Computed values

VTaNbC3 (P3m1)
functional: LDA (VWN)
near-Fermi-level density of states (DOS, window half-width ≈ 0.2 eV): 0.412 states/eV per atom

Zn2FeSi (Fm-3m)
functional: PBE
remark: not the ground state
atomic volume: 13.9 A^3/atom

ordered LiTa0.5Nb0.5O3 (R-3)
functional: PBE
remark: doubtful: it includes the strain energy of another functional's geometry
E_f: -2.65 eV/atom

ordered Ca3P0.5As1.5 (R-3m)
functional: LDA
lowest zone-centre optic mode frequency (negative when imaginary): 30.36 cm⁻¹